orthorhombic disilicon dinitride oxide (Cmc2₁, #36), sinoite structure, c < b < a convention, loaded in tension along [100], lateral stresses free to relax; GGA-PBEsol (remark: the same calculation in r2SCAN missed its lab check; in r2SCAN an instability sets in before the peak; the crystal gives way abruptly); ideal strength in tension (first peak of the true stress vs. strain curve): 67.9 GPa
sublimation Cd2(C12H28NP2Se2)2(Me)2(s) → Cd2(C12H28NP2Se2)2(Me)2(g) (C12H28NP2Se2 has SMILES CC(C)P(=[Se])(N=P([Se-])(C(C)C)C(C)C)C(C)C), crystal of discrete molecules packed in P1̄, 1 f.u. in the primitive cell; PBE0-D4//rev-vdW-DF2 (remark: the same calculation in rev-vdW-DF2 missed its lab check on differences between like compounds); static sublimation energy without vibrational contributions: 209.7 kJ/mol; sublimation enthalpy ΔH_sub at 298 K: 206.7 kJ/mol; change in D4 dispersion energy on sublimation (static, gas minus crystal): 230.5 kJ/mol
the reaction MoH2(Cp)* → MoH(Cp)* + H* on Mo/Si-terminated tetragonal MoSi2(110); optB88-vdW//rev-vdW-DF2 (remark: this method puts whole depositions too far uphill); reaction energy E_rxn, non-interacting separate adsorbates: -0.17 eV
V adatom on Rh(100); RPBE (remark: the same calculation in r2SCAN+rVV10 missed its lab check on metal adatoms); E_ads (vs. isolated atom, negative = bound): -5.307 eV